Formula; Case; Theory; Remark; Maximum Gibbs energy rise from the reactants or any minimum to a later transition state at 25 °C [kJ/mol]; per-bond log10 TST rate (rate in s⁻¹) for 1 M etchant at T = 25 °C
aqueous cleavage of the As-O bond of As(OH)2-OAs(OH)2 (a cluster model of the native oxide of a III-V compound of As) by acid hydrolysis with H3O⁺; 3 extra explicit H2O, [etchant] = 1 M, associative pathway; LC-ωPBE-D3(BJ)/SMD//B3LYP-D4; "this method missed its lab check; probably too high, as the hydronium must stay beside the bond"; 68.2; 0.8